DFT results

LDA predicts that SnGe4Te5 (space group R3m) has an elastic constant C13 of 27.07 GPa, an elastic constant C33 of 55.44 GPa, an elastic constant C44 of 40.17 GPa and a Poisson's ratio (Hill average) of 0.209.
GGA-PBEsol gives Al5P2As3 (space group I-4m2) an elastic constant C13 of 59.10 GPa, an elastic constant C33 of 114.7 GPa, an elastic constant C44 of 54.15 GPa, a Poisson's ratio (Hill average) of 0.273, a Vickers hardness (empirical estimate) of 6.308 GPa and a longitudinal speed of sound in a polycrystal of 6.466 km/s.
GGA-PBE predicts that MgZnSe2 (space group P6_3mc) has an elastic constant C13 of 31.91 GPa, an elastic constant C33 of 89.31 GPa and an elastic constant C44 of 16.63 GPa.
GGA-PBE gives In4GaP5 (space group R3m) an elastic constant C13 of 32.92 GPa, an elastic constant C33 of 123.5 GPa and an elastic constant C44 of 29.61 GPa.
GGA-PBE gives MgCd2SeTe2 (space group P3m1) an elastic constant C13 of 24.11 GPa, an elastic constant C33 of 62.72 GPa, an elastic constant C44 of 11.99 GPa, a Poisson's ratio (Hill average) of 0.334, a longitudinal speed of sound in a polycrystal of 3.390 km/s and a transverse speed of sound in a polycrystal of 1.692 km/s.
GGA-PBEsol gives ZnSiN2 (space group P3m1) an elastic constant C13 of 90.84 GPa, an elastic constant C33 of 401.6 GPa and an elastic constant C44 of 73.02 GPa.
GGA-PBE predicts that Pb4SSeTe2 (space group R3m) has an elastic constant C13 of 32.55 GPa, an elastic constant C33 of 65.19 GPa, an elastic constant C44 of 39.23 GPa and a Poisson's ratio (Hill average) of 0.249.
GGA-PBE predicts that BiSi2TaO8 (space group I-4m2) has an elastic constant C13 of 123.8 GPa, an elastic constant C33 of 439.1 GPa and an elastic constant C44 of 67.19 GPa.
GGA-PBE gives NbMoN2 (space group P-6m2) an elastic constant C13 of 194.6 GPa, an elastic constant C33 of 593.4 GPa and an elastic constant C44 of 96.35 GPa.
GGA-PBEsol predicts that YScIn2N4 (space group R-3m) has an elastic constant C13 of 98.51 GPa, an elastic constant C33 of 327.9 GPa, an elastic constant C44 of 76.83 GPa, a Poisson's ratio (Hill average) of 0.276, a longitudinal speed of sound in a polycrystal of 6.731 km/s and a transverse speed of sound in a polycrystal of 3.744 km/s.
AM05 gives Cd2NF (space group R-3m) an elastic constant C13 of 70.55 GPa, an elastic constant C33 of 118.7 GPa, an elastic constant C44 of 26.49 GPa, a Poisson's ratio (Hill average) of 0.349, a longitudinal speed of sound in a polycrystal of 4.359 km/s and a transverse speed of sound in a polycrystal of 2.101 km/s.
GGA-PBEsol gives MgCdSn2O6 (space group R3) an elastic constant C13 of 84.45 GPa, an elastic constant C33 of 186.6 GPa, an elastic constant C44 of 48.90 GPa and a Poisson's ratio (Hill average) of 0.315.
GGA-PBE gives TaNbC (space group P3m1) an elastic constant C13 of 130.2 GPa, an elastic constant C33 of 459.5 GPa and an elastic constant C44 of 105.6 GPa.
GGA-PBEsol gives CuZnO2 (space group P3m1) an elastic constant C13 of 113.1 GPa, an elastic constant C33 of 218.9 GPa and an elastic constant C44 of 23.64 GPa.
WC gives KLiSnN2 (space group P-4m2) an elastic constant C13 of 27.18 GPa, an elastic constant C33 of 85.53 GPa, an elastic constant C44 of 4.77 GPa and a Poisson's ratio (Hill average) of 0.339.
PBE+D3(BJ) gives Hf2ZrS3Se3 (space group P3m1) an elastic constant C13 of 8.98 GPa, an elastic constant C33 of 45.55 GPa, an elastic constant C44 of 13.07 GPa and a Poisson's ratio (Hill average) of 0.212.